Calculated properties

compound; space group; method; result; experiment
cadmium zirconium nitride (CdZr₄N₆); C2/m; DFT-PBEsol; "ρ 6.46 g/cm3; signed distance to the hull of all other phases (positive above) 73 meV/atom"; -
CaN₂Si; I4̄2d; DFT (r2SCAN); "ρ 3.33 g/cm3; signed distance to the hull of all other phases (positive above) 17 meV/atom; E_coh per atom 5.51 eV per atom"; -
Fe₃Pt₇ intermetallic; C2/m; DFT (r2SCAN); "ρ 17.46 g/cm3; signed distance to the hull of all other phases (positive above) 40 meV/atom; E_coh per atom 5.64 eV per atom; Fermi-level density of states 0.54 per eV per atom"; -
AsScSe₃; Pnma; r²SCAN+rVV10; "ρ 4.78 g/cm3; signed distance to the hull of all other phases (positive above) 25 meV/atom; E_coh per atom 4.11 eV per atom"; -
Li₃Mn₃Sn₂ intermetallic; Cmmm; DFT (r2SCAN); "ρ 5.14 g/cm3; E_coh per atom 2.83 eV per atom; Fermi-level density of states 0.209 per eV per atom"; -
Rb2BaGeTe4; P1; r²SCAN+rVV10; "ρ 4.68 g/cm3; signed distance to the hull of all other phases (positive above) 11 meV/atom; E_coh per atom 3.35 eV per atom"; -
PbSnS2; P21/m; r²SCAN+rVV10; "ρ 6.40 g/cm3; signed distance to the hull of all other phases (positive above) 7 meV/atom; E_coh per atom 3.77 eV per atom"; PbSnS2 (teallite, Pnma): density = 6.501 g/cm³
calcium gadolinium thorium arsenide (CaGd₂ThAs₄); P2/c; r²SCAN+rVV10; "ρ 7.03 g/cm3; E_coh per atom 5.35 eV per atom; Fermi-level density of states 0.008 per eV per atom"; -
Rh₃Ir₂Al₅ intermetallic; R3̄m; DFT (r2SCAN); "ρ 10.34 g/cm3; signed distance to the hull of all other phases (positive above) 1 meV/atom; E_coh per atom 5.97 eV per atom; Fermi-level density of states 0.31 per eV per atom"; -
rubidium copper oxide (Rb₄Cu₆O₅); P6̄2c; r²SCAN+U; "ρ 4.69 g/cm3; signed distance to the hull of all other phases (positive above) 23 meV/atom"; -
SrZr2N3; P-3m1; DFT (r2SCAN); "ρ 6.34 g/cm3; signed distance to the hull of all other phases (positive above) -9 meV/atom; E_coh per atom 6.29 eV per atom; Fermi-level density of states 0.22 per eV per atom"; -
barium nickel oxide (Ba₄NiO₅); Immm; r²SCAN+U; "ρ 6.20 g/cm3; signed distance to the hull of all other phases (positive above) 27 meV/atom"; -
Mg2HfB6; P6/mmm; DFT (r2SCAN); "ρ 5.52 g/cm3; signed distance to the hull of all other phases (positive above) 23 meV/atom; E_coh per atom 5.67 eV per atom; Fermi-level density of states 0.18 per eV per atom"; -
C₃InTe; R3̄m; rev-vdW-DF2; "ρ 4.55 g/cm3; signed distance to the hull of all other phases (positive above) 16 meV/atom"; -
Pa₃Tc₂RuSn₃ intermetallic; P6̄2m; DFT (r2SCAN); "ρ 11.81 g/cm3; signed distance to the hull of all other phases (positive above) 48 meV/atom; E_coh per atom 5.74 eV per atom; Fermi-level density of states 0.79 per eV per atom"; -
tungsten molybdenum telluride (W₅MoTe₁₂); P6̄2m; hybrid DFT (HSE06); "ρ 8.65 g/cm3; signed distance to the hull of all other phases (positive above) 26 meV/atom"; -
Cs₂MgO₆P₂; R3̄m; r²SCAN+rVV10; "ρ 4.67 g/cm3; signed distance to the hull of all other phases (positive above) 89 meV/atom; E_coh per atom 5.00 eV per atom"; -
Cs₇Ag₄ intermetallic; P3; DFT (r2SCAN); "ρ 2.75 g/cm3; signed distance to the hull of all other phases (positive above) 25 meV/atom; E_coh per atom 1.45 eV per atom; Fermi-level density of states 0.74 per eV per atom"; -
As₄O₁₂Si₃; P1; r²SCAN+rVV10; "ρ 3.52 g/cm3; signed distance to the hull of all other phases (positive above) 36 meV/atom"; -
palladium rhenium oxide (PdRe₂O₈); Aea2; vdW-DF3-opt2; ρ 5.93 g/cm3; -
rhodium aluminum silicide (RhAlSi₆); R3̄; DFT (r2SCAN); "ρ 3.83 g/cm3; signed distance to the hull of all other phases (positive above) 143 meV/atom; E_coh per atom 4.78 eV per atom"; -
MnCo₂ intermetallic; P3̄m1; DFT (r2SCAN); "ρ 8.03 g/cm3; Fermi-level density of states 0.60 per eV per atom"; -
KLaO₁₂Sn₂Te₂; P312; DFT (r2SCAN); "ρ 5.26 g/cm3; signed distance to the hull of all other phases (positive above) 8 meV/atom; E_coh per atom 4.62 eV per atom"; -
ZrCuPS; Pnma; DFT (r2SCAN); "ρ 4.94 g/cm3; E_coh per atom 5.10 eV per atom; Fermi-level density of states 0.01 per eV per atom"; -